Simulation summary

When the initial uptake of tricarbonyl(trimethylenemethane)ruthenium with no inhibitor on Si(100)-(2×1) surface with one OH and one H per dimer, all OH on one side of the row, against amorphous SiO₂ with an OH density of 4.1 per nm² (at 10 Pa precursor) is calculated with transition-state theory on HSE06-D3(BJ)//r²SCAN+rVV10 (no better than guessing on published processes) (remark: r2SCAN+rVV10 missed its lab check on sticking probabilities; first steps on ideal surfaces, not a film's selectivity; one patch of a glass that a learned potential made; the limits are for a further step that takes 1 s or no time; the reference surface relaxed to a lower form; the slab has a lower form; this approach missed its lab check on selectivity), the lower limit of log10 of the uptake rate on hydroxylated Si over that on SiO2 (150 °C) is -5.5, the lower limit of log10 of the uptake rate on hydroxylated Si over that on SiO2 (250 °C) is -6.9, the lower limit of log10 of the uptake rate on hydroxylated Si over that on SiO2 (350 °C) is -7.3, the upper limit of log10 of the uptake rate on hydroxylated Si over that on SiO2 (150 °C) is -4.3, the upper limit of log10 of the uptake rate on hydroxylated Si over that on SiO2 (250 °C) is -1.3 and the upper limit of log10 of the uptake rate on hydroxylated Si over that on SiO2 (350 °C) is 1.0.